DFT results

Q: What does r²SCAN give for Li2InSn (Fm-3m)?
A: The density of states within about 0.2 eV of the Fermi level is 0.250 states/eV per atom.

Task: estimate the GGA-PBEsol result for hcp iridium.
Answer: density of states within about 0.2 eV of the Fermi level 1.113 states/eV per atom and mean Fermi velocity 5.826 10⁵ m/s